Relaxed structures from a DFT study of one Ne atom in amorphous Ga2O3

They can include metastable forms, forms that only their symmetry keeps from distorting, and reference structures, such as a clean host or a free molecule. Many lattices were held, and may come from another functional. Learned potentials proposed many of the starting structures, and made any amorphous part.

A cell of the film with one added Ne (42 Ga, 1 Ne and 63 O atoms), relaxed in r2SCAN+rVV10:
106
Lattice="10.8116 -0.0692 -0.0352 -0.0692 10.5861 -0.1108 -0.0352 -0.1108 10.7491" pbc="T T T"
O 6.137 0.871 0.107
Ga 6.981 2.643 0.24
Ga 1.036 3.139 0.2
Ga 9.811 0.393 0.26
O 4.446 6.512 0.271
O 10.693 9.242 0.258
Ga 2.59 6.423 0.545
O 8.537 1.724 0.803
O 1.453 5.003 0.813
Ga 8.043 5.557 0.984
O 7.855 9.709 1.042
O 4.026 2.174 1.282
O 7.122 7.135 1.284
Ga 4.836 0.381 1.414
Ga 5.314 7.433 1.635
O 1.897 9.857 1.648
O 6.496 3.75 1.729
O 4.743 9.15 1.994
O 0.687 2.965 2.106
O 10.104 0.304 2.208
O 2.716 7.215 2.242
Ga 0.184 9.334 2.304
Ga 7.958 0.672 2.394
Ga 4.72 3.479 2.389
O 9.858 7.731 2.443
Ga 8.096 8.382 2.369
Ga 1.509 4.545 2.617
O 3.341 4.642 2.733
O 8.681 5.073 2.661
O 6.117 0.916 2.794
Ga 2.973 9.055 2.958
Ga 10.373 1.908 3.119
O 5.38 6.384 3.226
Ga 7.47 3.72 3.418
O 8.566 2.209 3.495
O 8.146 9.866 3.584
O 3.632 0.282 3.664
Ga 3.568 6.343 3.703
Ga 9.665 6.318 3.709
O 0.553 5.438 3.869
O 1.123 9.01 3.878
O 5.583 3.536 4.046
O 7.869 7.417 4.186
Ga 5.375 0.27 4.336
O 3.553 8.132 4.508
O 0.5 1.266 4.563
Ga 2.348 1.12 4.734
Ga 6.496 6.279 4.732
O 2.936 2.748 5.133
O 7.598 4.778 5.073
O 2.897 5.602 5.225
Ga 7.785 9.223 5.237
O 5.922 9.425 5.227
O 10.125 6.511 5.547
Ga 4.656 2.999 5.561
Ga 1.077 5.826 5.713
Ga 1.154 9.056 5.673
O 5.597 1.417 5.786
O 9.904 2.997 6.002
Ga 4.602 8.357 5.984
O 2.41 10.421 5.977
O 5.328 6.64 6.117
Ga 10.329 1.23 6.165
O 8.446 0.379 6.445
Ga 8.453 3.888 6.449
O 10.595 9.942 6.485
O 1.552 7.555 6.65
O 8.114 8.325 6.818
Ga 3.641 5.51 6.891
Ga 6.877 1.161 7.098
O 4.669 4.011 7.111
Ga 9.22 6.869 7.091
O 1.654 4.903 7.257
O 0.923 1.754 7.505
O 7.21 2.975 7.495
O 3.911 8.888 7.604
O 8.975 5.173 7.708
Ga 9.287 9.533 7.738
Ga 2.229 0.495 7.792
Ga 1.28 3.419 8.194
O 3.87 1.151 8.327
Ga 2.316 7.909 8.321
O 6.427 -0.034 8.367
Ga 6.017 4.109 8.425
O 3.614 6.485 8.441
O 10.079 7.856 8.385
Ne 9.18 1.935 8.712
O 6.485 5.806 8.793
O 1.658 9.667 8.804
Ga 4.643 10.097 8.822
Ga 9.351 4.726 9.449
Ga 5.201 6.912 9.357
O 8.784 10.204 9.356
O -0.031 3.715 9.502
O 2.434 3.07 9.694
O 5.5 3.071 9.833
O 5.638 8.657 9.809
Ga 3.944 2.053 10.046
O 1.6 7.279 10.011
Ga 10.561 7.544 10.133
Ga 7.056 9.908 10.058
O 7.949 4.096 10.436
O 3.653 0.004 10.568
O 0.633 1.156 10.628
O 9.472 6.156 10.626
Ga 1.687 10.201 10.63

A cell of the film with one added Ne (42 Ga, 1 Ne and 63 O atoms), relaxed in r2SCAN+rVV10:
106
Lattice="10.8116 -0.0692 -0.0352 -0.0692 10.5861 -0.1108 -0.0352 -0.1108 10.7491" pbc="T T T"
O 9.609 6.178 -0.084
O 6.129 0.894 0.108
Ga 9.809 0.425 0.218
Ga 0.989 3.116 0.183
O 10.661 9.237 0.221
Ga 6.965 2.662 0.252
O 4.457 6.478 0.301
Ga 2.599 6.41 0.557
O 8.535 1.754 0.789
O 1.462 4.983 0.784
Ga 8.091 5.548 1.027
O 7.87 9.714 0.983
O 4 2.181 1.288
O 7.132 7.115 1.32
Ga 4.824 0.382 1.408
O 1.905 9.802 1.612
Ga 5.313 7.41 1.67
O 6.501 3.762 1.755
O 4.743 9.138 1.991
O 0.643 2.981 2.094
O 10.103 0.309 2.176
O 2.742 7.185 2.261
Ga 8.115 8.397 2.34
Ga 0.185 9.344 2.273
Ga 7.96 0.673 2.356
Ga 4.714 3.478 2.386
O 9.875 7.728 2.414
Ga 1.498 4.539 2.593
O 8.707 5.063 2.708
O 6.122 0.919 2.765
O 3.324 4.618 2.785
Ga 2.983 9.041 2.946
Ga 10.356 1.903 3.112
O 5.37 6.365 3.266
O 8.551 2.193 3.486
Ga 7.454 3.701 3.453
O 8.148 9.868 3.55
O 3.649 0.286 3.659
Ga 9.725 6.331 3.705
Ga 3.546 6.309 3.753
O 1.133 9.033 3.847
O 0.644 5.491 3.873
O 5.555 3.48 4.046
O 7.911 7.435 4.181
Ga 5.404 0.33 4.333
O 0.493 1.264 4.548
O 3.537 8.116 4.515
Ga 2.339 1.105 4.72
Ga 6.558 6.303 4.712
O 7.543 4.746 5.111
O 2.9 2.716 5.22
Ga 7.825 9.241 5.232
O 5.951 9.459 5.186
O 2.977 5.558 5.35
O 10.146 6.493 5.53
Ga 4.627 2.99 5.576
Ga 1.161 9.042 5.639
O 5.631 1.44 5.816
Ga 1.12 5.79 5.768
O 9.857 2.976 5.969
Ga 4.601 8.468 5.95
O 2.427 10.399 5.957
Ga 10.306 1.216 6.149
O 5.428 6.771 6.107
O 8.448 0.377 6.413
O 10.593 9.919 6.434
Ga 8.453 3.896 6.495
O 1.562 7.554 6.613
Ga 4.028 5.683 6.84
O 8.179 8.334 6.815
Ga 6.917 1.161 7.132
O 4.77 4.034 7.087
Ga 9.302 6.874 7.086
O 1.244 4.96 7.378
O 0.878 1.706 7.49
O 7.311 2.932 7.641
O 3.914 8.876 7.594
O 8.906 5.216 7.74
Ga 9.347 9.534 7.749
Ga 2.224 0.492 7.762
Ga 1.162 3.385 8.169
O 3.853 1.157 8.32
Ga 2.29 7.884 8.29
O 6.399 -0.064 8.353
O 3.586 6.467 8.427
O 10.165 7.862 8.388
Ga 6.041 4.074 8.484
O 6.356 5.82 8.71
O 1.672 9.656 8.777
Ga 4.605 10.098 8.828
O 8.783 10.373 9.273
Ga 9.335 4.673 9.446
Ga 5.147 6.939 9.397
O 10.608 3.416 9.469
Ne 7.885 7.661 9.541
O 2.366 3.068 9.656
O 5.567 8.693 9.846
O 5.446 3.08 9.877
Ga 3.881 2.066 10.048
O 1.646 7.306 10.037
Ga 7.042 9.969 10.018
Ga 10.604 7.5 10.151
O 7.868 4.158 10.422
O 3.635 0.033 10.568
O 0.659 1.127 10.645
Ga 1.683 10.17 10.604

A cell of the film with one added Ne (42 Ga, 1 Ne and 63 O atoms), relaxed in r2SCAN+rVV10:
106
Lattice="10.8116 -0.0692 -0.0352 -0.0692 10.5861 -0.1108 -0.0352 -0.1108 10.7491" pbc="T T T"
Ga 1.753 10.333 -0.056
O 9.448 6.246 -0.043
O 6.178 0.848 0.137
Ga 7.003 2.604 0.206
Ga 0.933 3.04 0.192
Ga 9.762 0.356 0.265
O 4.28 6.598 0.272
O 10.676 9.237 0.343
Ga 2.432 6.425 0.588
O 1.32 4.97 0.788
O 8.56 1.749 0.89
Ga 7.908 5.455 0.945
O 7.954 9.679 0.886
O 7.025 7.076 1.24
O 4.079 2.179 1.327
Ga 4.867 0.385 1.455
Ga 5.23 7.412 1.644
O 6.513 3.755 1.69
O 1.882 9.916 1.717
O 4.715 9.137 2.018
O 0.806 2.744 2.055
Ga 8.108 8.307 2.162
O 10.055 0.265 2.287
O 2.527 7.243 2.281
Ga 0.17 9.311 2.343
Ga 7.99 0.631 2.398
Ga 4.734 3.529 2.372
Ga 1.535 4.376 2.515
O 9.849 7.676 2.49
O 8.616 5 2.601
O 3.32 4.667 2.66
O 6.163 0.912 2.828
Ga 2.964 9.09 2.994
Ga 10.397 1.882 3.131
O 5.206 6.391 3.217
Ga 7.505 3.646 3.418
O 7.98 9.696 3.451
O 8.601 2.154 3.586
Ga 9.641 6.174 3.649
O 3.723 0.27 3.717
O 0.358 4.964 3.725
Ga 3.379 6.343 3.721
O 1.076 9.128 3.942
O 5.594 3.662 4.032
O 7.753 7.169 4.105
Ga 5.479 0.25 4.402
O 0.56 1.418 4.628
O 3.426 8.118 4.557
Ga 6.351 6.038 4.663
Ga 2.413 1.126 4.753
O 3.038 2.774 5.04
Ga 7.734 8.807 5.003
O 7.591 4.678 5.085
O 2.604 5.579 5.191
O 5.96 9.349 5.29
O 10.157 6.161 5.446
Ga 4.744 2.991 5.563
Ga 0.782 4.935 5.573
Ga 1.173 9.134 5.724
O 5.81 1.482 5.78
O 10.209 3.411 6.011
O 5.181 6.523 6.026
Ga 4.568 8.297 5.961
O 2.535 10.428 5.984
Ga 10.488 1.529 6.267
O 8.912 8.569 6.32
Ga 8.63 4.198 6.514
O 8.776 0.811 6.702
Ga 3.486 5.47 6.82
O 0.139 10.328 6.792
O 1.116 7.677 6.865
Ga 9.962 7.095 7.019
O 4.644 4.023 7.097
Ga 7.074 1.335 7.176
O 1.619 4.887 7.282
O 1.126 1.965 7.471
O 7.391 3.172 7.547
Ne 6.925 7.888 7.615
O 3.884 8.82 7.578
Ga 9.395 9.816 7.678
Ga 2.11 0.451 7.795
O 9.178 5.471 7.759
O 6.425 0.033 8.282
O 3.784 1.126 8.347
Ga 1.38 3.5 8.374
Ga 5.998 4.129 8.432
O 3.506 6.463 8.391
Ga 2.227 7.889 8.363
O 9.832 8.096 8.562
Ga 4.612 10.114 8.734
O 1.746 9.645 8.915
O 6.359 5.797 8.952
O 8.819 -0.102 9.392
Ga 9.36 4.772 9.445
Ga 5.058 6.943 9.362
O 10.679 3.524 9.451
O 5.515 2.977 9.77
O 2.451 3.09 9.847
O 5.583 8.708 9.751
Ga 7.052 9.944 9.95
O 1.45 7.201 9.996
Ga 3.944 2.004 10.083
Ga 10.439 7.566 10.192
O 7.936 4.051 10.353
O 3.675 0.047 10.627
O 0.59 1.088 10.575

A cell of the film with one added Ne (42 Ga, 1 Ne and 63 O atoms), relaxed in r2SCAN+rVV10:
106
Lattice="10.8116 -0.0692 -0.0352 -0.0692 10.5861 -0.1108 -0.0352 -0.1108 10.7491" pbc="T T T"
O 6.203 0.886 0.069
Ga 1.003 3.184 0.05
Ga 9.822 0.458 0.25
Ga 6.978 2.661 0.245
O 4.466 6.569 0.221
O 10.665 9.291 0.23
Ga 2.617 6.499 0.482
O 1.545 5.024 0.679
O 8.554 1.785 0.881
Ga 8.04 5.566 1.009
O 7.94 9.75 0.963
O 4.135 2.223 1.218
O 7.115 7.15 1.279
Ga 4.896 0.396 1.354
O 1.962 9.659 1.541
O 6.516 3.77 1.749
Ga 5.292 7.418 1.651
O 0.37 3.229 1.939
O 4.785 9.165 1.999
O 10.155 0.325 2.223
O 2.8 7.159 2.24
Ne 2.066 1.537 2.329
Ga 8.14 8.405 2.253
Ga 0.232 9.337 2.252
Ga 7.986 0.681 2.402
Ga 4.723 3.528 2.377
O 9.888 7.752 2.425
Ga 1.437 4.642 2.487
O 8.688 5.074 2.671
O 6.144 0.931 2.776
O 3.25 4.545 2.833
Ga 10.373 1.98 3.034
Ga 3.029 9.041 2.969
O 5.366 6.298 3.2
Ga 7.488 3.687 3.422
O 8.132 9.827 3.541
O 8.594 2.195 3.599
O 3.66 0.282 3.722
Ga 9.661 6.342 3.691
O 0.589 5.545 3.821
Ga 3.564 6.272 3.754
O 1.191 9.091 3.835
O 5.567 3.572 4.051
O 7.87 7.347 4.117
Ga 5.416 0.312 4.345
O 0.524 1.466 4.545
O 3.556 8.073 4.519
Ga 6.513 6.179 4.697
Ga 2.367 1.124 4.793
O 7.659 4.7 5.078
Ga 7.71 9.016 5.102
O 5.908 9.436 5.199
O 2.918 5.59 5.334
O 2.962 2.69 5.398
O 10.098 6.513 5.535
Ga 4.711 3.012 5.598
Ga 1.16 9.052 5.636
Ga 1.073 5.888 5.679
O 5.744 1.482 5.769
Ga 4.651 8.282 5.975
O 2.413 10.394 5.991
Ga 10.324 1.224 6.107
O 5.525 6.678 6.114
O 10.509 9.869 6.265
O 10.12 3.114 6.383
Ga 8.54 3.957 6.511
O 8.566 0.591 6.554
O 1.509 7.562 6.65
O 8.107 8.421 6.773
O 4.725 4.031 7.147
Ga 3.372 5.248 7.088
Ga 9.238 6.988 7.084
Ga 6.957 1.255 7.152
O 1.488 4.883 7.265
O 0.832 1.559 7.531
O 7.322 3.049 7.597
O 3.965 8.854 7.602
Ga 9.259 9.698 7.649
O 8.98 5.303 7.725
Ga 2.299 0.522 7.789
Ga 0.793 3.333 7.9
O 6.468 -0.032 8.31
O 3.94 1.163 8.289
Ga 2.34 7.936 8.285
O 3.59 6.463 8.434
O 10.014 8.002 8.393
Ga 6.066 4.18 8.463
O 6.526 5.874 8.828
O 1.7 9.684 8.773
Ga 4.687 10.12 8.798
Ga 5.207 6.974 9.299
O 8.888 -0.141 9.39
O 10.566 3.504 9.394
O 2.342 3.033 9.525
Ga 9.288 4.773 9.45
O 5.499 3.106 9.824
O 5.682 8.704 9.785
Ga 3.896 2.14 9.985
O 1.582 7.325 9.968
Ga 7.119 9.958 9.984
Ga 10.546 7.596 10.102
O 7.904 4.139 10.446
O 3.68 0.046 10.546
O 9.499 6.176 10.641
Ga 1.716 10.2 10.591
O 0.68 1.165 10.692

A cell of the film with one added Ne (42 Ga, 1 Ne and 63 O atoms), relaxed in r2SCAN+rVV10:
106
Lattice="10.8116 -0.0692 -0.0352 -0.0692 10.5861 -0.1108 -0.0352 -0.1108 10.7491" pbc="T T T"
Ga 1.039 3.13 0.11
O 6.194 0.823 0.172
Ne 4.131 4.544 0.22
O 4.292 6.896 0.238
Ga 9.818 0.414 0.266
Ga 6.977 2.593 0.259
O 10.663 9.246 0.26
Ga 2.483 6.551 0.564
O 1.479 5.01 0.754
O 8.564 1.75 0.893
Ga 7.996 5.553 0.971
O 7.94 9.709 0.986
O 4.025 2.146 1.296
O 7.085 7.136 1.273
Ga 4.844 0.383 1.42
O 1.944 9.741 1.594
Ga 5.289 7.475 1.665
O 6.467 3.684 1.759
O 0.647 2.998 2.028
O 4.754 9.188 2.079
O 10.126 0.268 2.241
O 2.637 7.164 2.324
Ga 8.142 8.362 2.268
Ga 0.216 9.298 2.275
Ga 7.971 0.644 2.416
O 9.883 7.696 2.442
Ga 4.697 3.423 2.455
Ga 1.471 4.567 2.556
O 8.668 5.033 2.62
O 6.137 0.938 2.83
O 3.284 4.551 2.854
Ga 2.98 9.046 3.01
Ga 10.403 1.899 3.054
O 5.325 6.337 3.189
Ga 7.501 3.649 3.403
O 8.62 2.17 3.59
O 8.111 9.787 3.558
O 3.627 0.309 3.705
Ga 9.635 6.27 3.695
Ga 3.533 6.279 3.763
O 0.525 5.407 3.868
O 1.153 9.069 3.863
O 5.583 3.608 4.101
O 7.836 7.296 4.104
Ga 5.385 0.285 4.368
O 3.529 8.07 4.547
O 0.513 1.419 4.585
Ga 6.477 6.113 4.672
Ga 2.348 1.123 4.791
O 7.706 4.691 5.045
Ga 7.664 8.953 5.093
O 5.876 9.409 5.223
O 2.881 5.591 5.341
O 2.962 2.696 5.366
O 10.071 6.492 5.542
Ga 4.707 2.992 5.623
Ga 1.031 5.836 5.705
Ga 1.141 9.027 5.662
O 5.723 1.456 5.788
Ga 4.638 8.234 5.992
O 2.408 10.368 5.981
O 5.515 6.625 6.111
Ga 10.321 1.221 6.157
O 10.511 9.863 6.312
O 10.125 3.104 6.427
Ga 8.546 3.949 6.505
O 8.564 0.597 6.599
O 1.468 7.529 6.673
O 8.078 8.405 6.77
Ga 3.358 5.232 7.082
Ga 9.208 6.972 7.087
Ga 6.948 1.26 7.172
O 4.698 4.006 7.173
O 1.482 4.846 7.287
O 0.841 1.54 7.559
O 7.301 3.061 7.569
O 3.955 8.79 7.623
O 8.917 5.297 7.747
Ga 9.227 9.686 7.655
Ga 2.273 0.454 7.79
Ga 0.846 3.299 7.986
O 6.462 -0.002 8.349
O 3.911 1.101 8.267
Ga 2.294 7.882 8.312
O 9.966 7.992 8.397
Ga 6.033 4.124 8.495
O 3.547 6.419 8.451
O 1.691 9.634 8.802
Ga 4.687 10.078 8.78
O 6.416 5.802 8.99
Ga 5.133 6.991 9.317
O 8.808 10.409 9.304
O 10.587 3.489 9.455
Ga 9.273 4.718 9.453
O 2.349 2.98 9.555
O 5.542 2.89 9.751
O 5.709 8.697 9.756
Ga 3.885 2.017 9.99
O 1.487 7.262 9.962
Ga 7.11 9.943 10.011
Ga 10.473 7.576 10.103
O 7.881 4.082 10.449
O 3.681 0.021 10.541
O 9.433 6.151 10.623
Ga 1.711 10.191 10.614
O 0.659 1.126 10.672

A cell of the film with one added Ne (42 Ga, 1 Ne and 63 O atoms), relaxed in r2SCAN+rVV10:
106
Lattice="10.5724 -0.0735 -0.2664 -0.0715 10.5993 0.0797 -0.2648 0.0757 10.5738" pbc="T T T"
O 10.17 0.24 0.224
Ga 7.935 7.076 0.186
Ga 1.084 9.789 0.239
O 2.271 5.377 0.368
O 9.319 5.802 0.414
O 6.736 2.851 0.52
O 4.288 7.089 0.548
O 8.437 8.78 0.497
O 5.063 9.752 0.649
Ga 3.125 1.486 0.929
O 9.355 2.642 0.941
Ga 0.737 6.525 0.905
O 2.025 2.932 1.143
Ga 6.156 4.523 1.09
O 6.662 6.413 1.315
Ga 7.817 1.644 1.479
O 0.715 8.325 1.519
O 2.185 10.547 1.542
Ga 9.542 4.27 1.765
O 4.563 4.081 2.002
Ga 9.414 9.262 2.044
Ga 2.498 4.432 2.231
O 4.382 1.341 2.31
O 0.575 5.173 2.266
Ga 4.354 7.116 2.347
Ga 4.721 10.157 2.389
O 8.547 0.311 2.542
O 7.809 4.576 2.484
O 2.886 6.194 2.816
O 8.92 7.649 2.982
O 3.694 8.753 2.969
Ga 7.445 6.431 3.057
Ga 1.85 9.273 3.074
O 6.912 2.109 3.287
Ga 5.057 2.815 3.337
O 6.131 9.782 3.55
O 0.142 10.045 3.465
Ga 10.116 1.021 3.749
O 9.586 3.051 3.689
O 5.719 6.969 3.657
O 2.336 4.08 4.142
Ga 7.277 0.485 4.231
Ga 7.793 3.731 4.249
O 1.264 7.822 4.333
O 5.88 4.253 4.355
Ga 10.006 6.987 4.412
Ga 2.109 6.022 4.486
O 1.149 1.828 4.638
O 8.252 5.848 4.689
Ga 5.746 8.431 4.75
O 2.453 10.123 4.849
O 4.495 2.022 4.939
Ga 0.603 3.631 4.958
O 8.91 0.432 5.08
O 0.403 5.527 5.096
Ga 2.84 1.278 5.234
Ga 4.958 4.975 5.736
O 3.53 6.144 5.714
Ga 1.125 9.193 5.779
O 6.374 0.445 5.932
O 9.923 8.238 5.855
O 7.261 8.367 5.918
O 7.624 3.048 6.005
O 4.701 8.78 6.201
Ga 5.918 2.2 6.367
Ga 7.873 6.619 6.366
Ga 9.139 9.82 6.543
O 0.049 3.08 6.771
O 6.121 6.037 6.78
Ga 3.61 7.524 6.94
O 0.356 10.562 6.934
O 2.747 1.697 7.093
O 4.903 3.686 7.057
O 1.885 8.13 7.103
O 9.121 5.487 7.179
Ga 6.195 9.58 7.202
Ga 8.963 3.474 7.284
Ga 0.932 1.606 7.548
Ne 1.356 5.478 7.475
O 7.925 9.826 7.948
O 5.741 1.757 8.302
Ga 3.87 2.648 8.325
O 8.811 1.889 8.511
Ga 6.309 5.436 8.507
O 3.971 7.056 8.645
O 7.612 4.123 8.678
Ga 0.95 8.225 8.666
O 5.178 9.567 8.754
O 2.937 4.128 8.94
Ga 9.309 5.621 9.043
O 7.556 6.807 8.962
O -0.29 9.436 9.275
O 1.077 1.871 9.399
Ga 7.164 2.46 9.351
O 10.262 3.987 9.359
O 0.251 6.793 9.561
Ga 8.591 10.066 9.669
Ga 5.37 0.45 9.805
O 2.224 9.064 9.767
O 3.854 1.572 9.943
O 5.266 4.961 9.913
Ga 3.562 5.728 9.903
Ga 4.012 8.59 9.94
Ga 9.983 2.063 9.991
Ga 1.473 3.822 9.981
O 7.209 0.706 10.331

A cell of the film with one added Ne (42 Ga, 1 Ne and 63 O atoms), relaxed in r2SCAN+rVV10:
106
Lattice="10.5724 -0.0735 -0.2664 -0.0715 10.5993 0.0797 -0.2648 0.0757 10.5738" pbc="T T T"
O 10.183 0.235 0.193
Ga 7.931 7.072 0.185
Ga 1.088 9.763 0.225
O 2.271 5.383 0.395
O 9.316 5.802 0.419
O 6.735 2.842 0.518
O 8.438 8.775 0.502
O 4.305 7.086 0.564
O 5.016 9.8 0.652
Ga 3.117 1.489 0.908
Ga 0.713 6.515 0.907
O 9.361 2.627 0.954
O 2.026 2.942 1.125
Ga 6.154 4.517 1.088
O 6.661 6.41 1.313
Ga 7.818 1.629 1.475
O 0.695 8.318 1.516
O 2.183 10.543 1.523
Ga 9.542 4.25 1.795
O 4.561 4.078 1.999
Ga 9.433 9.232 2.045
Ga 2.497 4.433 2.232
O 4.355 1.35 2.313
O 0.565 5.181 2.291
Ga 4.357 7.117 2.361
Ga 4.71 10.169 2.406
O 8.559 0.301 2.543
O 7.792 4.571 2.475
O 2.897 6.19 2.832
O 8.933 7.636 2.992
O 3.691 8.758 2.979
Ga 7.451 6.425 3.055
Ga 1.852 9.28 3.077
O 6.911 2.095 3.283
Ga 5.061 2.813 3.33
O 0.15 10.042 3.455
O 6.128 9.782 3.552
Ga 10.106 1.015 3.725
O 9.574 3.092 3.68
O 5.728 6.974 3.66
O 2.325 4.077 4.14
Ga 7.281 0.478 4.241
Ga 7.785 3.731 4.245
O 5.881 4.258 4.339
O 1.28 7.828 4.331
Ga 10.022 6.989 4.432
Ga 2.118 6.02 4.499
O 1.118 1.851 4.595
O 8.264 5.838 4.687
Ga 5.747 8.431 4.76
O 4.506 2.02 4.938
O 2.456 10.156 4.866
Ga 0.587 3.656 4.966
O 8.921 0.451 5.085
Ga 2.811 1.341 5.198
O 0.434 5.55 5.179
Ga 4.973 4.96 5.733
O 3.537 6.11 5.724
O 9.941 8.275 5.842
Ga 1.154 9.183 5.793
O 6.37 0.412 5.938
O 7.269 8.352 5.919
O 7.602 3.032 5.995
O 4.713 8.742 6.227
Ga 5.912 2.168 6.375
Ga 7.867 6.607 6.363
Ga 9.191 9.858 6.556
O 0.005 3.101 6.755
O 6.12 6.033 6.778
O 0.404 10.586 6.949
O 2.681 1.938 7.006
Ga 3.613 7.477 6.951
O 4.941 3.693 7.076
O 1.862 8.03 7.088
O 9.112 5.483 7.18
Ga 6.233 9.54 7.216
Ga 8.931 3.474 7.273
Ga 0.917 1.664 7.539
Ne 3.156 10.259 7.702
O 7.962 9.837 7.938
O 5.74 1.739 8.298
Ga 3.839 2.726 8.309
O 8.808 1.896 8.504
Ga 6.283 5.43 8.507
O 7.597 4.123 8.68
O 4.004 7.056 8.658
Ga 0.952 8.165 8.667
O 5.31 9.504 8.828
O 2.869 4.218 8.87
Ga 9.284 5.602 9.046
O 7.54 6.794 8.966
Ga 7.163 2.453 9.348
O -0.281 9.389 9.27
O 1.082 1.893 9.385
O 10.242 3.98 9.382
O 0.263 6.729 9.547
Ga 8.595 10.053 9.67
Ga 5.371 0.463 9.794
O 2.226 8.986 9.79
O 3.839 1.603 9.905
O 5.236 4.93 9.91
Ga 3.548 5.742 9.913
Ga 9.985 2.065 9.988
Ga 1.457 3.853 9.969
Ga 4.04 8.584 9.96
O 7.215 0.703 10.334

A cell of the film with one added Ne (42 Ga, 1 Ne and 63 O atoms), relaxed in r2SCAN+rVV10:
106
Lattice="10.5724 -0.0735 -0.2664 -0.0715 10.5993 0.0797 -0.2648 0.0757 10.5738" pbc="T T T"
Ga 8.115 7.191 0.091
O 10.145 0.268 0.205
O 9.625 6.085 0.226
O 2.107 5.323 0.447
O 8.395 8.902 0.516
O 5.126 9.661 0.487
O 6.607 2.877 0.582
O 4.049 7.228 0.57
O 9.202 2.682 0.826
Ga 3.451 1.42 1.043
Ga 6.284 4.647 1.053
O 6.821 6.53 1.168
Ga 0.805 6.514 1.3
O 2.331 0.005 1.372
Ga 7.689 1.609 1.478
O 0.77 8.346 1.574
O 4.58 4.985 1.706
Ga 9.555 9.318 1.945
Ga 9.518 4.004 2.035
O 4.959 1.062 2.108
Ne 0.876 2.075 2.073
O 3.254 2.813 2.242
Ga 4.295 6.839 2.339
Ga 4.953 9.842 2.276
Ga 2.467 4.443 2.448
O 7.783 4.614 2.433
O 0.51 4.951 2.382
O 8.585 0.364 2.539
O 2.587 6.276 2.825
Ga 7.484 6.533 2.949
O 8.992 7.679 2.942
O 3.749 8.65 2.964
Ga 1.911 9.276 2.988
O 6.926 2.116 3.342
Ga 4.925 2.572 3.301
O 0.212 10.115 3.413
O 6.305 9.607 3.529
O 5.732 6.883 3.6
Ga 10.106 0.993 3.8
O 9.535 3.085 3.757
Ga 7.295 0.439 4.204
Ga 7.612 3.773 4.232
O 5.644 4.152 4.178
O 1.216 7.865 4.343
O 2.317 4.197 4.402
Ga 9.97 7.032 4.432
O 8.176 5.831 4.6
Ga 2.036 6.119 4.632
O 1.084 1.879 4.729
Ga 5.717 8.323 4.72
O 2.441 10.139 4.815
O 4.448 1.853 4.926
O 8.912 0.406 5.107
Ga 0.569 3.686 5.103
O 0.336 5.588 5.24
Ga 2.764 1.27 5.28
Ga 4.832 4.9 5.644
O 3.561 6.228 5.682
Ga 1.158 9.187 5.768
O 6.394 0.431 5.898
O 9.924 8.23 5.886
O 7.245 8.311 5.916
O 7.499 3.099 5.987
O 4.705 8.767 6.15
Ga 7.808 6.559 6.29
Ga 5.849 2.147 6.363
Ga 9.144 9.787 6.561
O 6.07 5.939 6.683
O 0.025 3.088 6.88
O 4.766 3.623 6.952
Ga 3.677 7.52 7
O 0.363 10.513 6.973
O 2.69 1.727 7.133
O 9.025 5.415 7.088
O 1.948 8.12 7.058
Ga 6.202 9.561 7.137
Ga 8.853 3.451 7.27
Ga 0.899 1.56 7.598
O 7.916 9.838 7.944
O 5.721 1.829 8.297
Ga 3.796 2.727 8.337
O 8.73 1.914 8.508
Ga 6.265 5.531 8.458
Ga 0.97 8.199 8.614
O 5.104 9.628 8.611
O 7.582 4.19 8.713
O 4.069 7 8.688
O 2.922 4.279 8.934
Ga 9.254 5.667 8.937
O 0.492 6.455 8.909
O 7.587 6.854 8.88
O 10.228 9.169 9.083
O 10.228 3.949 9.247
Ga 1.257 4.807 9.312
Ga 7.103 2.545 9.409
O 0.994 1.497 9.463
O 2.225 9.176 9.608
Ga 5.356 0.457 9.704
Ga 8.574 10.12 9.657
Ga 3.982 8.583 9.835
O 3.846 1.626 9.919
Ga 9.973 2.142 9.924
O 5.324 4.938 9.858
O 7.156 0.758 10.315
Ga 3.671 5.67 10.26
Ga 0.919 10.244 10.511
